Q: What does r2SCAN on r2SCAN+rVV10 geometries give for a surface Ti atom (bonded to 2 F and 4 O, and to O of the adsorbate; 1.5 Å below the adsorbate-free surface's top heavy atom) beside intact adsorbed EtOH on fluorinated anatase TiO₂(101) surface holding 5.2 bridging and 5.2 terminal F per nm² (surface coverage 0.86 nm⁻²)?
A: The Bader atomic charge q(Ti) in the electronic ground state is 2.38 e.

Q: What does r2SCAN on r2SCAN+rVV10 geometries give for a surface Ti atom (bonded to 9 Ti, and to 2 Cl and W of the adsorbate; 0.3 Å above the adsorbate-free surface's top heavy atom; one of 2 alike) beside the adsorbed product of the step WCl5 → WCl4* + Cl* on pristine Ti(0001) (surface coverage 0.84 nm⁻²) (remark: the product may have lower forms)?
A: The Bader atomic charge q(Ti) in the electronic ground state is 0.57 e and the Bader charge on core-ionised Ti, counting the hole's positive charge is 0.00 e.